Computed values

CdMgSSe in Pmm2, N substituting for S, 1 in 8 / r2SCAN meta-GGA / theoretical width of the largest electronic gap close to E_F 2.000 eV / theoretical HOMO-LUMO gap 0.000 eV